{"formula": "cubic Ca2Bi2O7", "sg": "Fd-3m", "xc": "r2SCAN", "epitaxial strain on cubic LaAlO3(001) (best symmetry-preserving lattice match) [%]": 0.50, "area of the smallest supercell lattice-matched to cubic LaAlO3(001) within 2% [Å²]": 57, "ε_misfit (best simple symmetry-preserving match, cubic LaAlO3(001)) [%]": 0.50, "misfit strain for the best simple match to cubic LaAlO3(001) [%]": 0.5}